First-principles data

Task: estimate the LDA result for a neutral B interstitial in PdCrO2 (space group C2/m) (32-atom cell).
Answer: net spin magnetic moment per cell 0.045 Bohr magnetons and largest local magnetic moment (spin contribution) 1.951 Bohr magnetons

Task: estimate the BLYP result for a neutral vacancy on the Co sublattice in O3-LCO (simulation box of 28 atoms).
Answer: net spin magnetic moment per cell 3 Bohr magnetons and largest local magnetic moment (spin contribution) 0.358 Bohr magnetons

Q: What does r²SCAN give for a neutral F interstitial in rutile-type zinc difluoride (simulation box of 24 atoms)?
A: The net spin magnetic moment per cell is 1 Bohr magnetons and the largest local magnetic moment (spin contribution) is 0.460 Bohr magnetons.

Task: estimate the WC result for Al incorporated on the Si sublattice (site 1 of 3) in orthorhombic barium disilicide (space group Pnma) (1 out of 16) (remark: doubtful: the moment doesn't fit the electron count, so bands are partly filled on this k-mesh).
Answer: net spin magnetic moment per cell 0.545 Bohr magnetons and largest local magnetic moment (spin contribution) 0.108 Bohr magnetons

Task: estimate the revTPSS result for a neutral vacancy on the Zn sublattice in tetragonal Zn₂SSe (space group P-4m2) (simulation box of 32 atoms) (remark: doubtful: the moment doesn't fit the electron count, so bands are partly filled on this k-mesh).
Answer: net spin magnetic moment per cell 0.870 Bohr magnetons and largest local magnetic moment (spin contribution) 0.152 Bohr magnetons

Task: estimate the PBE result for In incorporated on the Hg sublattice in tetragonal HgMnTe₂ (space group P-4m2) (1 out of 8) (remark: doubtful).
Answer: net spin magnetic moment per cell 0.001 Bohr magnetons and largest local magnetic moment (spin contribution) 4.078 Bohr magnetons

Task: estimate the MS2 result for Sb incorporated on the Se sublattice in trigonal HgZnSSe (space group P3m1) (1 out of 9) (remark: doubtful: the moment doesn't fit the electron count, so bands are partly filled on this k-mesh).
Answer: net spin magnetic moment per cell 0.500 Bohr magnetons and largest local magnetic moment (spin contribution) 0.096 Bohr magnetons

Task: estimate the LAK result for a neutral As vacancy (next to 1 Al and 3 In) in In3GaAlAs5 (space group Cm) (30-atom cell) (remark: doubtful).
Answer: net spin magnetic moment per cell 0.111 Bohr magnetons and largest local magnetic moment (spin contribution) 0.023 Bohr magnetons

Task: estimate the r²SCAN+rVV10 result for neutral H at an interstitial site in rhombohedral MnNiTi₂O₆ (space group R3) (simulation box of 40 atoms) (remark: doubtful: the moment doesn't fit the electron count, so bands are partly filled on this k-mesh).
Answer: net spin magnetic moment per cell 11.7 Bohr magnetons and largest local magnetic moment (spin contribution) 3.953 Bohr magnetons

Task: estimate the RPBE result for Hg incorporated on the In sublattice (site 1 of 2) in rhombohedral InGaP₂ (space group R3m) (1 out of 8) (remark: doubtful: the moment doesn't fit the electron count, so bands are partly filled on this k-mesh).
Answer: net spin magnetic moment per cell 0.554 Bohr magnetons and largest local magnetic moment (spin contribution) 0.050 Bohr magnetons

Q: What does LDA give for Ti substituting for Sb (next to 3 Se and 3 Te) in Sb2SeTe2 (space group R3m) (1 in 14)?
A: The net spin magnetic moment per cell is 0.924 Bohr magnetons and the largest local magnetic moment (spin contribution) is 0.493 Bohr magnetons.

Q: What does PBEsol give for a neutral vacancy on the Al sublattice (3-fold site) in rhombohedral aluminium selenide (space group R3) (simulation box of 30 atoms) (remark: doubtful)?
A: The net spin magnetic moment per cell is 0.266 Bohr magnetons and the largest local magnetic moment (spin contribution) is 0.033 Bohr magnetons.

Task: estimate the PBEsol result for In substituting for Zn in ZnCr2O4 (space group I41/amd) (1 in 4) (remark: doubtful).
Answer: net spin magnetic moment per cell 0.002 Bohr magnetons and largest local magnetic moment (spin contribution) 2.755 Bohr magnetons

Q: What does r²SCAN give for a neutral vacancy on the Si sublattice (site 7 of 7) in monoclinic Ge₂Si₇C₃ (space group Cm) (simulation box of 36 atoms) (remark: doubtful: the moment doesn't fit the electron count, so bands are partly filled on this k-mesh)?
A: The net spin magnetic moment per cell is 0.800 Bohr magnetons and the largest local magnetic moment (spin contribution) is 0.188 Bohr magnetons.

Q: What does LAK give for Mn incorporated on the Cu sublattice in wurtzite copper iodide (1 out of 18) (remark: doubtful: the moment doesn't fit the electron count, so bands are partly filled on this k-mesh)?
A: The net spin magnetic moment per cell is 4.25 Bohr magnetons and the largest local magnetic moment (spin contribution) is 3.853 Bohr magnetons.

Q: What does PBE give for Au incorporated on the Cd sublattice (site 7 of 8) in trigonal Cd₈SSe₄Te₃ (space group P3m1) (12.5% Au-doped) (remark: doubtful)?
A: The net spin magnetic moment per cell is 0.131 Bohr magnetons and the largest local magnetic moment (spin contribution) is 0.039 Bohr magnetons.

Task: estimate the r²SCAN result for Al incorporated on the Si sublattice (next to 1 Si and 3 Sn) in trigonal Si₂GeSn (space group P3m1) (1 out of 18) (remark: doubtful).
Answer: net spin magnetic moment per cell 0.379 Bohr magnetons and largest local magnetic moment (spin contribution) 0.026 Bohr magnetons

Q: What does vdW-DF give for neutral antisite Se on the Mo sublattice in trigonal MoWSe₄ (space group P-3m1) (simulation box of 36 atoms) (remark: doubtful)?
A: The net spin magnetic moment per cell is 0.058 Bohr magnetons and the largest local magnetic moment (spin contribution) is 0.023 Bohr magnetons.

Task: estimate the HSEsol result for N incorporated on the O sublattice (site 2 of 6) in trigonal Mg₃CdZn₂O₆ (space group P3m1) (16.7% N-doped) (remark: doubtful).
Answer: net spin magnetic moment per cell 0.998 Bohr magnetons and largest local magnetic moment (spin contribution) 0.664 Bohr magnetons

Q: What does PBE give for Ga incorporated on the Sn sublattice in orthorhombic barium orthostannate (space group Pbam) (1 out of 4)?
A: The net spin magnetic moment per cell is 0.998 Bohr magnetons and the largest local magnetic moment (spin contribution) is 0.281 Bohr magnetons.

Q: What does LDA give for neutral antisite Zn on the Te sublattice in zinc telluride (simulation box of 32 atoms) (remark: doubtful)?
A: The net spin magnetic moment per cell is 0.485 Bohr magnetons and the largest local magnetic moment (spin contribution) is 0.051 Bohr magnetons.

Task: estimate the PBE+D3(BJ) result for a neutral vacancy on the Se sublattice (next to 1 Bi and 2 In) in a sheet of BiInSe₃ (simulation box of 20 atoms) (remark: doubtful).
Answer: net spin magnetic moment per cell 0.222 Bohr magnetons and largest local magnetic moment (spin contribution) 0.137 Bohr magnetons

Q: What does PBE0 give for a neutral vacancy on the I sublattice in tetragonal RbKBrI (space group P4/mmm) (simulation box of 32 atoms)?
A: The net spin magnetic moment per cell is 1 Bohr magnetons and the largest local magnetic moment (spin contribution) is 0.008 Bohr magnetons.

Q: What does PBEsol give for Ga substituting for Sn in SnO2 (space group P3121) (11.1% Ga)?
A: The net spin magnetic moment per cell is 1 Bohr magnetons and the largest local magnetic moment (spin contribution) is 0.192 Bohr magnetons.